Computed values

When In(Hf) in monoclinic HfO2 (net charge -1 e) is calculated with HSE06 hybrid DFT, the distance from In to O (the 4th nearest O) is 2.21 Å, the stretching force constant between In and O (the 4th nearest O) is 3.3 eV/Å², the distance from In to O (the 5th nearest O) is 2.24 Å, the stretching force constant between In and O (the 5th nearest O) is 2.3 eV/Å², the distance from In to O (the 6th nearest O) is 2.27 Å and the stretching force constant between In and O (the 6th nearest O) is 1.2 eV/Å².
We ran DFT (PBEsol) on ZnInGaO4 [R3m] (site disorder neglected) and found that its distance from In to O (the 6 nearest O) is 2.19 Å and its stretching force constant between In and O (the 6 nearest O) is 4.1 eV/Å².
We ran DFT (PBEsol) on In(Al) in alpha-Al2O3 [R-3c] (charge state -2, In relaxed off-center) and found that its distance from In to O (the 3 nearest O among the neighbors of In and of its starting site) is 2.17 Å, its stretching force constant between In and O (the 3 nearest O among the neighbors of In and of its starting site) is 7.8 eV/Å², its distance from In to O (the 4th to 6th nearest O among the neighbors of In and of its starting site) is 2.53 Å and its stretching force constant between In and O (the 4th to 6th nearest O among the neighbors of In and of its starting site) is 0.9 eV/Å².
When In(Sn) in rutile SnO2 (net charge -1 e) is calculated with r2SCAN meta-GGA, the distance from In to O (the 2 nearest O) is 2.12 Å, the stretching force constant between In and O (the 2 nearest O) is 6.7 eV/Å², the distance from In to O (the 3rd to 6th nearest O) is 2.15 Å and the stretching force constant between In and O (the 3rd to 6th nearest O) is 5.8 eV/Å².
We ran r2SCAN meta-GGA on In on Ga's site in beta-Ga2O3 [C2/m] (octahedral Ga site, neutral) and found that its distance from In to O (the 5th to 6th nearest O) is 2.20 Å and its stretching force constant between In and O (the 5th to 6th nearest O) is 4.4 eV/Å².